compound  case  theory  remark  result
amorphous SiO2 (low density)  one CH4 molecule  rev-vdW-DF2 on r2SCAN+rVV10 geometries  not checked against measurements; the glass is a bond-switching model  median Ea for permeation (highest transition state on the easiest route through the glass vs. the free gas, n = 5 cells) 0.19 eV; diffusion energy barrier ΔE_diff (top of the easiest pathway through the glass, with the lowest-energy site as zero), median value for 5 cells 0.52 eV
amorphous InGaZnO4 (cooled at 3 K/ps)  O atom (bonded to 2 In, 1 Ga and 1 Zn; 2.81 Å from the defect) at interstitial H (charge -1; as H on metal; nearest metals Zn at 1.6 Å, Zn at 1.9 Å, In at 2.5 Å, Zn at 2.7 Å and In at 2.8 Å)  r2SCAN  not checked against measurements; a learned potential made the glass; usually not the lowest form at this charge; includes a lasting rearrangement of the glass; without the cell's charged background, about 0.2 eV higher per unit of positive charge; with the core hole its sign may differ  initial-state oxygen 1s core-electron binding energy minus its mean value in the film without defects -0.21 eV; ΔEB(O 1s, initial state) with respect to the same site in the defect-free cell 0.03 eV
Ru (0001), bare  reaction RuO4 → RuO3* + O* at a full inhibitor layer of methanesulfonic acid (bound by MeSO3H → CH3SO3* + ½ H2; 5.7 per nm²), less one molecule per cell,, 1.57 nm² supercell  optB88-vdW//r2SCAN+rVV10  not checked against measurements; from a constrained structure, not a true saddle; the inhibitors move aside, over an unknown barrier  ΔE‡ relative to the separated reactants -2.12 eV; shift of the transition-state energy by the inhibitor, inhibited less uninhibited surface, each at its best site 2.45 eV
hydroxylated (-111)-oriented monoclinic HfO2 surface with 2.3 × 10¹⁴ terminal and 2.3 × 10¹⁴ bridging OH per cm²  band of the antisymmetric Mo-C stretch of C bonded to Mo and O (mixed with the skeletal bend at Mo bonded to five C and O; skeletal bend at C bonded to Mo and O; the lower in wavenumber of 2 such; one mode per cell) at the reacting site after the step Mo(CO)6 → Mo(CO)5* + CO, cell area 1.3 nm²  r2SCAN+rVV10  the product may have lower forms  mean bond distance of the stretching bonds 2.062 Å; interatomic force constant along the bond axis, from the Cartesian Hessian 2.9 eV/Å²; assigned motion's contribution to the vibrational band 35 %